Simulation summary

Within r2SCAN+rVV10, the reaction Al-N + HCl → Al-Cl + H-N of one molecule with one Al-N bond in AlN glass (at one 1.9 Å bond picked as typical, with the attacked Al bonded to 4 N, and the leaving N to 4 Al at angles of 112°, 116° and 121° to the bond, in the product) (remark: a learned potential made the glass; other bonds change too; the molecule falls apart with no barrier; the attacked bond doesn't fully break) is found to have a distance of the departing nitrogen atom from the attacked aluminum atom of 1.90 Å, an interatomic distance from the attacked Al center to the Cl of the reacting molecule of 2.69 Å, a distance of the transferred hydrogen atom from the molecule's chlorine atom of 2.21 Å and a leaving N–transferred H separation of 1.03 Å.